At the HSE12 level, HgGa7 (space group Fm-3m) (remark: without LO-TO splitting) shows a highest zone-center phonon frequency of 144 cm⁻¹.

At the DD-r²SCANH level, GdCuO2 (space group P63/mmc) (-3% isotropic strain within the (0001) plane) shows a largest spin moment on one atom of 6.937 μB.